DFT results

| Crystal | System | Functional | Remark | Result |
|---|---|---|---|---|
| a single Ir adatom on Rh(100) | - | r2SCAN+rVV10 | the program warned about an electronic state; functionals disagree on its spin | energy change on exchange with a surface atom -0.521 eV |
| a-SiO2 with an OH site density of 4.1 sites/nm² | reaction [C4H9O3P]H* + Hf(OtBu)4 → [C4H9O3P]Hf(OtBu)3* + tBuOH (Hf(OtBu)4 = tetrakis(tert-butoxo)hafnium) at a full inhibitor layer of butylphosphonic acid (bound by BuPO3H2 + OH* → PC4H10O3* + H2O; 3.4 per nm²), surface cell area 1.45 nm² | optB88-vdW//r2SCAN+rVV10 | not checked against measurements; one patch of a glass that a learned potential made; the slab has a lower form; the top may be a constrained point on the way into the layer | saddle-point energy relative to the isolated reactants -1.06 eV |
| aqueous Sn-O scission with F⁻ as the etching species (Sn(OH)2F-OSn(OH)3 cluster for SnO2) | 3 extra explicit H2O, [etchant] = 1 M, incoming ligand coordinates to the metal first | PBE0-D3(BJ)/SMD//B3LYP-D4 | this method missed its lab check; the metal has fewer neighbors than in many solids, so may react far more easily than its film; the metal may hold too few waters; ωB97M-V's barriers on metals are below measured ones; forms with a further bridge, which can be much lower, were left out | Δ‡G at 25 °C (greatest increase from the reactants or any preceding local minimum) 50.5 kJ mol⁻¹; decadic logarithm of the Eyring–Polanyi rate per bond in s⁻¹ at 25 °C with etchant at 1 mol dm⁻³ 3.9 |
| a-In–Ga–Zn–O with cation ratio In:Ga:Zn = 4:1:1 | O atom (bonded to 3 In and 1 Zn; 2.49 Å from the defect) at an O vacancy holding one H (charge -1; as H on metal; the missing O was bonded to 1 In and 2 Ga; nearest metals Zn at 1.7 Å, In at 1.8 Å, In at 2.3 Å, In at 2.4 Å and Ga at 3.5 Å) | LAK on r2SCAN geometries | such values missed their lab check; a learned potential made the glass; metals trap two of the electrons, and in HSE06 such forms are almost never as stable as charge +1 | electric quadrupole coupling constant C_Q of the O-17 nucleus 1.74 MHz |